Hf$_4$Si$_2$CN (P$\bar{3}$m1) / r2SCAN meta-GGA / density of states within about 0.2 eV of the Fermi level 0.330 states/eV per atom / shear modulus (Hill average) 110.5 GPa / Young's modulus (Hill average) 275.0 GPa / elastic constant C11 289.6 GPa / elastic constant C12 97.59 GPa / elastic constant C13 131.7 GPa
vanadium(II) sulfide (VS) (Pnma), -0.8% strain applied along the [100] axis / GGA-PBEsol / density of states within about 0.2 eV of the Fermi level 0.897 states/eV per atom / energy relative to the unstrained cell 0.314 meV/atom / uniaxial stress, positive in tension -0.963 GPa
TiGe2 (I4/mmm) / WC / density of states within about 0.2 eV of the Fermi level 0.918 states/eV per atom / mean Fermi velocity 4.245 10⁵ m/s
TiZr$_2$C$_2$ (Immm), (001) in-plane biaxial strain of +2% / r²SCAN+SOC / density of states within about 0.2 eV of the Fermi level 0.508 states/eV per atom